First-principles data

We ran rev-vdW-DF2 on YSeCl (Pmmn) and found that its polycrystalline shear modulus in the Voigt-Reuss-Hill approximation is 14.29 GPa, its Hill Young's modulus E_H is 36.64 GPa, its 50th-percentile optical transition energy is 5.771 eV and its Hill-averaged Poisson ratio is 0.282.
When trigonal HfNbCGe (P-3m1) is calculated with LAK, the mean density of states in a window of roughly ±0.2 eV centred on E_F is 0.356 states/eV per atom.
When tetragonal Co4Au5 (I4/mmm) (spins ferromagnetic) is calculated with DFT (PBEsol), the cell length a is 8.649 Å, the c lattice constant is 3.458 Å, the ρ is 15.67 g/cc and the mean nearest-neighbour distance is 2.537 Å.
We ran r2SCAN+D3(BJ) on triclinic C32H30O8S2 (P-1) (at 0.5 GPa) (remark: without LO-TO splitting) and found that its highest optical phonon frequency at Γ is 3219 1/cm.
When zinc blende beryllium sulfide (F-43m) (-1% biaxial strain in the (001) plane) is calculated with vdW-DF3-opt2, the strain energy is 1.749 meV per atom and the ⟨σ_∥⟩ (tension positive) is -1.788 GPa.
When tetragonal MoNiCuAl (P4mm) (-1% biaxial strain in the (100) plane) is calculated with PET-OMat-S (machine-learned potential), the strain energy is 1.603 meV per atom and the ⟨σ_∥⟩ (tension positive) is -2.008 GPa.
When CO2 (Pa-3) (at 2 GPa) is calculated with r2SCAN+D3(BJ), the electron band mass is 0.73 m₀.
When monoclinic NaTaI6 (C2/m) (+1% biaxial strain in the (010) plane) is calculated with HSE06+D3, the atomic volume is 41.4 Å³ per atom.